Computed values

compound  symmetry  system  functional  calculated smallest direct gap [eV]
GeC  P42/mnm  on the lattice of SiC  HSE  3.495
orthorhombic GaAl₂Bi₃  Imm2, orthorhombic  fixed GaAl₂Sb₃ cell  M11  3.685
trigonal LaAlWO₆  P312, trigonal  -  HISS  5.340
cubic Ba₂AuBi  Fm3̄m, cubic  -  r²SCAN+SOC  0.801